DFT results

Crystal	Symmetry	Method	Result
rhombohedral Y₄AgAu₂	R3̄m	r²SCAN	reflectance (450 nm) 30 %; reflectance (550 nm) 43 %; reflectance (633 nm) 57 %; reflectance (650 nm) 59 %
trigonal LaAlIrO₆	P3̄1c	r²SCAN	Curie Weiss temperature -213 K